According to r²SCAN+D3(BJ), Zr3SnSe6Te2 (space group #1) (under 3 GPa) has a V/N of 25.8 Å³/atom.
At the rVV10 level, TiSn3SSe7 (space group #156) shows a V/N of 25.6 Å³/atom.
At the MACE-MPA-0 (machine-learned potential) level, PuNi2Si2 (plutonium nickel silicide) (space group #139) shows a V/N of 15.2 Å³/atom.
According to DFT (LDA), BaMgTe2 (barium magnesium telluride) (space group #123) has a V/N of 34.5 Å³/atom.